DFT results

crystal	space group	system	functional	remark	E_vac − E_CBM [eV]
NiTi2O5	Cmcm	(001) surface, 4.9 Å film	r2SCAN+rVV10	-	3.09
monoclinic BiSb3Se4Te2	Cm, no. 8	nanosheet, 3-layer slab	r2SCAN+D3(BJ)-ATM	doubtful	4.65
tungsten ditelluride	-	Se on the Te site in a sheet, Se doping level: 7.14%	DFT-r2SCAN	doubtful	3.76
orthorhombic Ga3PAs2	Cmc2_1, no. 36	(110) slab, 11.6-Å-thick slab	optB88-vdW	-	3.85
monoclinic Sr2ZnNBi	P2_1/m, no. 11	(010) slab, 4.2-Å-thick slab	DFT-r2SCAN	-	1.93
CaMgSbI	-	nanosheet	sX-LDA	-	3.80
Sn2Mo2S5Se3	Cm	sheet, 1 layer	rVV10	doubtful	5.19
monoclinic BiTe2	C2/m, no. 12	nanosheet, 2-layer slab	HISS	-	3.81